DFT results

Crystal  Space group  System  Method  Remark  Result
HfC (hafnium(IV) carbide)  Fm-3m  W solute, rich limits from the elemental reference phases or the onset of spontaneous vacancy formation, neglecting secondary compound phases  PBEsol on r2SCAN geometries  the same calculation in r2SCAN missed its lab check; this route is in doubt  equilibrium activation energy for diffusion by the Hf vacancy mechanism, relative to its most stable site (Hf-rich limit) 13.73 eV; equilibrium activation energy for diffusion by the Hf vacancy mechanism, relative to its most stable site (C-rich limit) 12.52 eV
HfB2 (hafnium diboride)  P6/mmm  Y solute, rich limits from the elemental reference phases or the onset of spontaneous vacancy formation, neglecting secondary compound phases  RPBE on r2SCAN geometries  the same calculation in r2SCAN missed its lab check; may not be converged with the cell's size; this route is in doubt  equilibrium activation energy for diffusion by the Hf vacancy mechanism, relative to its most stable site (Hf-rich limit) 10.74 eV; equilibrium activation energy for diffusion by the Hf vacancy mechanism, relative to its most stable site (B-rich limit) 7.81 eV
HfN (hafnium(III) nitride)  Fm-3m  K solute, rich limits from the elemental reference phases or the onset of spontaneous vacancy formation, neglecting secondary compound phases  r²SCAN  this method missed its lab check  equilibrium activation energy for diffusion by the Hf vacancy mechanism, relative to its most stable site (Hf-rich limit) 5.33 eV; equilibrium activation energy for diffusion by the Hf vacancy mechanism, relative to its most stable site (N-rich limit) 4.44 eV